formula; theory; remark; adsorption energy at the step foot, relative to the free atom (negative = bound) [eV]
a single Ta adatom at a B step (with a triangular microfacet) of Re(0001); DFT-PBEsol; the same calculation in r2SCAN+rVV10 missed its lab check on metal adatoms; -8.918
single Zr adatom at a densely packed step edge of Cu(100); DFT-PBEsol; "the same calculation in r2SCAN+rVV10 missed its lab check on metal adatoms; the adatom is metastable, as it's lower once it enters or rearranges the surface"; -6.034